{"compound": "tetragonal SrPd4In6", "space_group": "#121", "method": "r2SCAN", "mean Bader effective charge QB of Sr [e]": 1.37, "mean Bader effective charge QB of Pd [e]": -0.84, "mean Bader effective charge QB of In [e]": 0.33}
{"compound": "orthorhombic ScCoSi2", "space_group": "#71", "method": "r2SCAN", "mean Bader effective charge QB of Sc [e]": 1.58, "mean Bader effective charge QB of Co [e]": -1.19, "mean Bader effective charge QB of Si [e]": -0.19}